Calculated properties

- 4H-SiC in P63mc, Ga on Si's site next to O on C's site, 4H polytype, charge 0, spin 1/2, on the hexagonal site of Si and the quasi-cubic site of C, about C1 symmetry, nucleus: Si with 4 C at 1.84 to 1.89 Å, 3.15 Å from the atom with the most spin: hybrid DFT (HSE06) (remark: the isotropic part lacks core polarization) isotropic ²⁹Si hyperfine coupling a -79.2 MHz, axial ²⁹Si hyperfine coupling b (A∥ = a + 2b) -1.62 MHz